ZrPdAl2 [Cmcm]; PBEsol; elastic Debye temperature: 429.4 K
VCrO2 [R-3m, rhombohedral], lattice parameters set to VMoO2 values; PBEsol (remark: without LO-TO splitting); top optical phonon: 602 cm-1